DFT results

Crystal  Symmetry  System  Method  Remark  Result
gas-phase dissociative electron attachment e⁻ + AlMe(acac) → Al(acac)⁻ + CH3  -  acac: acetylacetonato  B2GP-PLYP-D3(BJ)//ωB97X-D3(BJ)  not checked against measurements  minimum energy thermochemically required for the reaction at 0 K 1.31 eV
neutral Al atom interacting with a neutral P atom in vacuum  -  lowest electronic state found, spin-unrestricted  scalar-relativistic r2SCAN  -  difference between the numbers of majority- and minority-spin electrons at 0.15 Å 2; difference between the numbers of majority- and minority-spin electrons at 0.2 Å 2; difference between the numbers of majority- and minority-spin electrons at 0.25 Å 2; difference between the numbers of majority- and minority-spin electrons at 0.35 Å 4; difference between the numbers of majority- and minority-spin electrons at 0.4 Å 4; difference between the numbers of majority- and minority-spin electrons at 0.45 Å 0.00
W(110) slab, initially bare, with F surface coverage of 3.5 atoms per square nanometre  -  reaction 1/2 F2(g) → F(surface), 0.85 nm² cell  RPBE//r2SCAN+rVV10  r2SCAN+rVV10 missed its lab check  mean ΔE_rxn from zero up to this coverage -3.54 eV; mean energy change of the reaction on going from 1.2 nm⁻² to this coverage -3.55 eV
SiH2Cl2* → SiHCl2* + H* on Rh(111)  -  -  optB88-vdW//rev-vdW-DF2  the same calculation in rev-vdW-DF2 missed its lab check; it probably has a faster way to split; no saddle was found on the path; a reactant or product has no intact minimum  barrier along the proposed path, relative to the gas-phase reactant -0.42 eV
4H-SiC(0001) slab with one OH adsorbed on every first-layer Si atom  -  band of the Si-O stretch of OH bonded to Si (mixed with the motion of the slab's own bonds; the higher in wavenumber of 2 such; one mode per cell), 1.0 nm² cell  rev-vdW-DF2  not checked against measurements; an idealized termination  per-cell infrared absorption intensity for light polarized normal to the surface 350 km/mol
Ta(CH3)3(NH3)Cl2(ads) → Ta(CH3)2(NH3)Cl2(ads) + CH3(ads) on ε-TaN(10-11) (N termination)  -  -  rev-vdW-DF2  the barrier may be far too high, as the path may not begin at the reactant's lowest pose  tantalum-carbon distance in the activated complex (bond being broken) 3.29 Å; ν_imag of the transition state (magnitude, slab frozen) 130 cm⁻¹; Q_ads^TS (Bader, net) -0.75 e; E_ZPE(TS) − E_ZPE(IS) -0.06 eV
Si0.5Ge0.5(100), with OH on each dimer's Si and H on its Ge, on alternate sides of the row  -  band of the Ge-H stretch of GeH bonded to Ge and two Si (mixed with the Ge-H stretch of GeH bonded to two Ge and Si; 2 modes per cell), 1.2 nm² cell  rev-vdW-DF2  one random arrangement of the alloy  average length of the stretching bonds 1.558 Å
α-quartz SiO2  P3_221  defect pair of a N atom occupying an O lattice site and a N atom occupying an O lattice site, charge +1, spin 1/2, about C1 symmetry, nucleus: Si with 3 O at 1.59 to 1.62 Å and 1 N at 1.87 Å, 1.87 Å from the atom with the most spin  DD-PBE0 on HSE06 geometries  the isotropic part lacks core polarization  ²⁹Si isotropic hf coupling (Axx + Ayy + Azz)/3 14.4 MHz; anisotropic ²⁹Si hyperfine constant b (A∥ = a + 2b) -1.45 MHz
monoclinic (P21/c) HfO2 with Ce on 6.25% of the cation sites  -  clamped to the polar phase's (001) plane at -1% biaxial strain, in its own lowest orientation, one quasi-random Hf30Ce2O64 cell  r²SCAN  not checked against measurements  mean static relative permittivity at constant strain 18.1; ε⊥ at constant strain (long axis ∥ film normal, twofold axis in the film plane) 15.7; mean optical dielectric constant 4.70; minimum principal value of the static relative permittivity tensor at fixed strain 15.2; intermediate principal value of the clamped static dielectric tensor 19.2; largest principal static dielectric constant at fixed strain 20.0
bare NiSi(010), in the setting Pnma, whose b is the shortest axis  -  reaction HfCl4 → HfCl3* + Cl* at a full inhibitor layer of aniline (bound by aniline → C6H6N* + H*; 2.7 per nm²), less one molecule per cell,, 1.13 nm² cell  r2SCAN+rVV10  other bonds change too; the slab has a lower form  Bader charge on the reacting Hf atom in the transition state 2.15 e; Bader charge on the reacting Cl atom in the transition state -0.79 e
the gas-phase ion-pair formation e⁻ + CHF=CF → C2HF⁺ + F⁻ + e⁻  -  parent molecule: 1,2-difluorovinyl radical  r2SCAN-D4//ωB97X-D3(BJ)  not checked against measurements  minimum energy thermochemically required for the reaction at 0 K 10.27 eV
B2H6 adsorbed on bare Ru(0001)  -  coverage 0.99 per nm², reacted: split into B2H5 (on Ru) and H (on Ru), 2 B-H bonds opened  RPBE  the same calculation in r2SCAN+rVV10 missed its lab check  E_ads for reactive adsorption from the gas phase (negative if exothermic) -2.29 eV